Calculated properties

- Sc4CS2 (R-3m): DFT (r2SCAN) area-averaged γ of the equilibrium crystal shape (ECS) 0.93 J m⁻², fraction of the Wulff shape covered by the predominant {hkl} family 81 %, equilibrium morphology flatness 1.005, equilibrium crystal shape (ECS) elongation 1, sphericity (Wulff construction) 0.84, ΔEf (5 nm particle) -1.310 eV per atom
- Sr-Co-Sn compound Sr3CoSn5 (Cmcm), spin-unpolarized: DFT (r2SCAN) formation energy per atom -0.37 eV per atom
- face-centered cubic platinum: DFT (r2SCAN) formation energy per atom 0.00 eV per atom
- Sr2AgZn (Amm2): DFT (r2SCAN) bulk modulus B 28 GPa